First-principles data

AuAgIn$_{2}$Sn$_{6}$ (No. 5) by DFT (PBEsol) -> mean distance from the Ag site to its 8 nearest neighbours 2.863 Å
Ni$_{2}$AgCuSn$_{4}$ (No. 10) by DFT (PBEsol) -> mean distance from the Ag site to its 8 nearest neighbours 2.746 Å